Relaxed structures from a DFT study of the etch step SF4(g) → F (on 1 Si) + SF3 (on 1 Ge) (SF4 breaking its S-F bond) on bare Si0.5Ge0.5(100), with buckled dimers (p(2×2))

They can include metastable forms, forms that only their symmetry keeps from distorting, and reference structures, such as a clean host or a free molecule. Many lattices were held, and may come from another functional. Learned potentials proposed many of the starting structures, and made any amorphous part.

A slab (4 F, 28 Ge, 16 H, 1 S and 28 Si atoms), relaxed in r2SCAN+rVV10 with the first 32 atoms held:
77
Lattice="11.0667 0 0 0 11.0667 0 0 0 27.5" pbc="T T F"
H 3.598 0.842 6.015
H 9.121 0.841 6.005
H 4.704 1.916 6.021
H 10.257 1.954 6.036
H 0.807 3.582 6.037
H 6.372 3.599 6.017
H 1.93 4.685 6.029
H 7.483 4.721 6.046
H 9.133 6.326 6.044
H 3.584 6.371 6
H 4.724 7.489 6.036
H 10.237 7.505 6.044
H 0.831 9.102 6.049
H 6.342 9.119 6.042
H 1.928 10.234 6.017
H 7.467 10.225 6.018
Ge 2.767 0 6.959
Ge 8.3 0 6.959
Si 0 2.767 6.959
Ge 5.533 2.767 6.959
Ge 2.767 5.533 6.959
Si 8.3 5.533 6.959
Si 0 8.3 6.959
Si 5.533 8.3 6.959
Si 1.383 1.383 8.343
Ge 6.917 1.383 8.343
Si 4.15 4.15 8.343
Ge 9.683 4.15 8.343
Si 1.383 6.917 8.343
Si 6.917 6.917 8.343
Ge 4.15 9.683 8.343
Ge 9.683 9.683 8.343
Si 2.715 2.821 9.669
Si 0.046 5.523 9.708
Ge 5.533 5.533 9.722
Si 8.243 8.315 9.684
Si 5.54 11.056 9.719
Ge 0.016 0.028 9.774
Ge 8.345 2.726 9.791
Ge 2.77 8.257 9.753
Ge 4.095 1.392 10.987
Si 6.944 4.16 11.047
Ge 9.643 6.915 10.987
Si 1.369 4.146 11.135
Si 1.425 9.681 11.079
Si 9.736 1.389 11.238
Ge 6.887 9.669 11.173
Ge 4.178 6.907 11.254
Ge 5.494 2.821 12.36
Si 8.239 5.569 12.359
Ge 11.043 8.326 12.415
Si 2.766 11.063 12.4
Si 0.073 2.751 12.566
Ge 8.364 11.027 12.626
Ge 2.736 5.476 12.655
Si 5.545 8.31 12.676
Ge 9.697 4.258 13.812
Si 1.5 1.357 13.884
Ge 6.857 1.418 13.892
Si 7.031 6.892 13.896
Si 4.036 9.71 13.897
Ge 4.138 3.99 14.034
Ge 1.439 7.07 14.037
Si 9.657 9.537 14.015
Si 4.754 0.691 14.704
Si 10.362 6.367 14.712
Si 0.645 10.401 14.651
Ge 7.755 3.393 15.013
Si 5.991 5.123 15.087
Ge 8.632 7.882 15.526
Ge 2.366 8.867 15.525
Ge 3.097 2.265 15.581
F 10.025 2.209 16.339
F 5.703 5.525 16.616
F 8.226 0.851 16.765
S 8.432 2.418 17.04
F 6.77 2.466 17.487

A slab (4 F, 28 Ge, 16 H, 1 S and 28 Si atoms), relaxed in r2SCAN+rVV10 with the first 32 atoms held:
77
Lattice="11.0667 0 0 0 11.0667 0 0 0 27.5" pbc="T T F"
H 3.598 0.842 6.015
H 9.121 0.841 6.005
H 4.704 1.916 6.021
H 10.257 1.954 6.036
H 0.807 3.582 6.037
H 6.372 3.599 6.017
H 1.93 4.685 6.029
H 7.483 4.721 6.046
H 9.133 6.326 6.044
H 3.584 6.371 6
H 4.724 7.489 6.036
H 10.237 7.505 6.044
H 0.831 9.102 6.049
H 6.342 9.119 6.042
H 1.928 10.234 6.017
H 7.467 10.225 6.018
Ge 2.767 0 6.959
Ge 8.3 0 6.959
Si 0 2.767 6.959
Ge 5.533 2.767 6.959
Ge 2.767 5.533 6.959
Si 8.3 5.533 6.959
Si 0 8.3 6.959
Si 5.533 8.3 6.959
Si 1.383 1.383 8.343
Ge 6.917 1.383 8.343
Si 4.15 4.15 8.343
Ge 9.683 4.15 8.343
Si 1.383 6.917 8.343
Si 6.917 6.917 8.343
Ge 4.15 9.683 8.343
Ge 9.683 9.683 8.343
Si 2.707 2.831 9.67
Si 0.042 5.528 9.705
Ge 5.547 5.516 9.729
Ge 2.773 8.253 9.743
Si 8.239 8.323 9.687
Si 5.541 11.061 9.721
Ge 0.01 0.033 9.766
Ge 8.347 2.716 9.792
Ge 4.099 1.411 10.981
Ge 9.646 6.925 10.983
Si 1.347 4.144 11.136
Si 6.964 4.147 11.07
Si 1.425 9.684 11.052
Si 9.728 1.375 11.244
Ge 4.186 6.898 11.235
Ge 6.888 9.681 11.184
Ge 5.537 2.78 12.412
Si 8.286 5.548 12.373
Ge -0.001 8.331 12.399
Si 2.781 11.051 12.358
Si 0.034 2.764 12.571
Ge 2.717 5.499 12.624
Si 5.543 8.298 12.659
Ge 8.351 11.039 12.665
Si 1.465 1.31 13.809
Ge 9.606 4.179 13.889
Si 7.03 6.883 13.881
Si 4.04 9.707 13.865
Ge 6.98 1.512 14.031
Ge 4.067 4.015 14.043
Ge 1.432 7.077 14.017
Si 9.644 9.499 14.008
Si 0.634 10.361 14.642
Si 4.869 0.654 14.653
Si 6.197 4.842 14.66
Si 10.393 6.271 14.707
Ge 3.112 2.173 15.443
Ge 8.667 7.813 15.526
Ge 2.38 8.86 15.525
Ge 7.89 3.293 15.556
F 1.043 4.719 16.76
S 0.732 3.052 17.018
F 0.415 1.452 17.428
F 10.495 3.476 17.812
F 1.687 3.134 18.253

A slab (4 F, 28 Ge, 16 H, 1 S and 28 Si atoms), relaxed in r2SCAN+rVV10 with the first 32 atoms held:
77
Lattice="11.0667 0 0 0 11.0667 0 0 0 27.5" pbc="T T F"
H 3.598 0.842 6.015
H 9.121 0.841 6.005
H 4.704 1.916 6.021
H 10.257 1.954 6.036
H 0.807 3.582 6.037
H 6.372 3.599 6.017
H 1.93 4.685 6.029
H 7.483 4.721 6.046
H 9.133 6.326 6.044
H 3.584 6.371 6
H 4.724 7.489 6.036
H 10.237 7.505 6.044
H 0.831 9.102 6.049
H 6.342 9.119 6.042
H 1.928 10.234 6.017
H 7.467 10.225 6.018
Ge 2.767 0 6.959
Ge 8.3 0 6.959
Si 0 2.767 6.959
Ge 5.533 2.767 6.959
Ge 2.767 5.533 6.959
Si 8.3 5.533 6.959
Si 0 8.3 6.959
Si 5.533 8.3 6.959
Si 1.383 1.383 8.343
Ge 6.917 1.383 8.343
Si 4.15 4.15 8.343
Ge 9.683 4.15 8.343
Si 1.383 6.917 8.343
Si 6.917 6.917 8.343
Ge 4.15 9.683 8.343
Ge 9.683 9.683 8.343
Si 5.53 0.01 9.726
Si 2.715 2.827 9.679
Si 0.073 5.513 9.698
Ge 5.543 5.517 9.726
Ge 2.746 8.264 9.748
Si 8.244 8.32 9.684
Ge 0.008 0.022 9.775
Ge 8.353 2.707 9.784
Ge 9.653 6.886 10.946
Ge 4.077 1.402 11.022
Si 6.927 4.095 11.049
Si 1.388 9.663 11.097
Si 9.747 1.386 11.241
Si 1.382 4.151 11.158
Ge 4.161 6.906 11.213
Ge 6.897 9.703 11.162
Si 8.307 5.473 12.286
Ge 10.981 8.281 12.439
Si 2.749 11.028 12.409
Ge 5.498 2.799 12.458
Si 0.072 2.759 12.576
Si 5.504 8.346 12.588
Ge 8.315 0.037 12.65
Ge 2.775 5.488 12.672
Si 6.984 6.846 13.618
Si 1.537 1.397 13.887
Ge 9.618 4.153 13.862
Si 4.084 9.752 13.891
Ge 1.499 7.107 14.043
Si 9.69 9.655 14
Ge 7.005 1.585 14.057
Ge 4.206 4.089 14.127
Si 4.89 0.736 14.649
Si 10.489 6.2 14.642
Si 0.726 10.433 14.663
Si 6.277 5.082 14.96
Ge 8.656 7.731 15.079
Ge 2.436 8.894 15.543
Ge 3.192 2.256 15.554
Ge 7.975 3.324 15.622
F 5.751 7.906 16.261
S 6.924 6.799 16.842
F 8.053 5.783 17.554
F 5.799 6.206 17.844
F 7.299 7.903 17.951

A slab (4 F, 28 Ge, 16 H, 1 S and 28 Si atoms), relaxed in r2SCAN+rVV10 with the first 32 atoms held:
77
Lattice="11.0667 0 0 0 11.0667 0 0 0 27.5" pbc="T T F"
H 3.598 0.842 6.015
H 9.121 0.841 6.005
H 4.704 1.916 6.021
H 10.257 1.954 6.036
H 0.807 3.582 6.037
H 6.372 3.599 6.017
H 1.93 4.685 6.029
H 7.483 4.721 6.046
H 9.133 6.326 6.044
H 3.584 6.371 6
H 4.724 7.489 6.036
H 10.237 7.505 6.044
H 0.831 9.102 6.049
H 6.342 9.119 6.042
H 1.928 10.234 6.017
H 7.467 10.225 6.018
Ge 2.767 0 6.959
Ge 8.3 0 6.959
Si 0 2.767 6.959
Ge 5.533 2.767 6.959
Ge 2.767 5.533 6.959
Si 8.3 5.533 6.959
Si 0 8.3 6.959
Si 5.533 8.3 6.959
Si 1.383 1.383 8.343
Ge 6.917 1.383 8.343
Si 4.15 4.15 8.343
Ge 9.683 4.15 8.343
Si 1.383 6.917 8.343
Si 6.917 6.917 8.343
Ge 4.15 9.683 8.343
Ge 9.683 9.683 8.343
Si 2.717 2.823 9.672
Si 0.046 5.524 9.706
Ge 5.532 5.528 9.724
Si 8.241 8.32 9.681
Si 5.538 11.058 9.72
Ge 0.015 0.026 9.773
Ge 8.346 2.725 9.791
Ge 2.771 8.257 9.752
Ge 4.094 1.392 10.995
Ge 9.64 6.915 10.978
Si 6.935 4.146 11.051
Si 1.372 4.151 11.135
Si 1.416 9.672 11.078
Si 9.735 1.387 11.237
Ge 6.888 9.675 11.172
Ge 4.179 6.906 11.254
Si 8.222 5.579 12.339
Ge 5.505 2.799 12.389
Ge 11.034 8.314 12.415
Si 2.756 11.056 12.394
Si 0.071 2.756 12.56
Ge 8.37 11.024 12.63
Ge 2.739 5.478 12.659
Si 5.548 8.315 12.671
Ge 9.687 4.284 13.768
Si 1.501 1.363 13.882
Ge 6.893 1.405 13.947
Si 7.043 6.911 13.893
Si 4.034 9.713 13.887
Ge 4.155 4.004 14.037
Ge 1.437 7.068 14.042
Si 9.662 9.533 14.012
Si 0.647 10.405 14.648
Si 4.761 0.692 14.687
Si 10.359 6.367 14.729
Ge 7.77 3.412 15.016
Si 6.009 5.147 15.087
Ge 8.635 7.893 15.54
Ge 2.368 8.872 15.522
Ge 3.111 2.268 15.567
F 9.199 1.291 16.341
F 5.697 5.533 16.614
F 10.377 3.216 16.747
S 8.839 2.86 17.034
F 8.639 4.515 17.466
